Simulation summary

When Pb2RbP5O15 (Pc) is calculated with r²SCAN, the electron DOS mass m_de is 1.2 mₑ, the effective DOS N_c (T = 300 K) is 3.5e+19 per cm³, the energy separation between the two lowest conduction bands is 0.53 eV, the valence-band hole effective mass is 3.8 mₑ, the hole density-of-states effective mass is 4.4 mₑ and the hole effective density of states (Nv) at 300 K is 2.3e+20 per cm³.